Calculations on CHCHCCO_ads on iridium (111) with rev-vdW-DF2 yield a shortest bond from adsorbate C to surface Ir of 2.04 Å, a C-H bond length within the adsorbate of 1.10 Å, a longest C-C bond length within the adsorbate of 1.48 Å and a C-O bond length within the adsorbate of 1.20 Å.

Calculations on CH2CHCHC adsorbed on the Al/Ir-terminated IrAl(110) surface with rev-vdW-DF2 yield a shortest bond from adsorbate C to surface Ir of 2.04 Å, a shortest bond from adsorbate C to surface Al of 2.08 Å, a longest C-C bond length within the adsorbate of 1.50 Å and a longest C-H bond length within the adsorbate of 1.10 Å.